Computed values

1. SbAt$_{3}$ (space group R$\bar{3}$), isolated sheet, 3 layers: HSE03 calculated band-gap energy 1.85 eV
2. Mg$_{3}$ZrCu$_{4}$ (space group R$\bar{3}$m): r2SCAN+SOC average DOS within approximately ±0.4 eV of the Fermi level 0.418 states/eV per atom
3. MnPS$_{3}$ (space group C2/m), Co incorporated on the Mn sublattice, 1 in 6: rev-vdW-DF2 substitution energy 1.04 eV
4. InAl$_{2}$As$_{2}$Sb (space group Pm), Ti incorporated on the In sublattice (next to 3 As and 1 Sb), 1 in 4: SevenNet-l3i5+D3(BJ) (machine-learned potential) substitution energy -0.29 eV
5. VNICl3, sheet: PBEsol+U calculated maximum gap around the Fermi energy 1.671 eV, calculated energy gap between occupied and unoccupied states 1.671 eV
6. (110) PbClBr surface (space group Pnma), 7.8 Å film: PET-OMAD-S (machine-learned potential) surface energy σ 0.17 J m⁻²
7. Sc$_{2}$GaTe (space group Cmcm): DFT-PBEsol formation energy from the elements -0.95 eV per atom
8. Zr$_{2}$Al$_{2}$Si$_{2}$C$_{5}$ (space group R$\bar{3}$m), neutral Al monovacancy, 33-atom cell, from the pure elements: DFT-PBEsol ΔE$_{f}$ 4.08 eV